Computed values

Within r2SCAN+rVV10, Ti-doped polar orthorhombic Hf$_{0.5}$Zr$_{0.5}$O$_2$ (Pca2₁) with Ti on 6.25% of cation sites ((111) epitaxial film, -3% biaxial strain, alloy modeled by one Hf$_{15}$Zr$_{15}$Ti$_2$O$_{64}$ SQS) is found to have a crystal volume per cation-sublattice site of 32.03 Å³, an average anion off-centring along the polar direction, relative to the fluorite sites of 0.308 angstrom and a mean in-plane stress (tensile positive) of -13.5 GPa.
the gas-phase dissociative ionization e⁻ + GeCl4(NH3) → GeCl3(NH3) + Cl⁺ + 2 e⁻ was studied in B2GP-PLYP-D3(BJ)//ωB97X-D3(BJ) (remark: not checked against measurements), where its 0 K thermochemical threshold energy equals 16.25 eV.